Computed values

A Cr-for-Ti substitution in tetragonal lead titanate (P4mm) (substitution level 1/8) was studied in r2SCAN+rVV10, where its substitution energy equals 4.2 eV.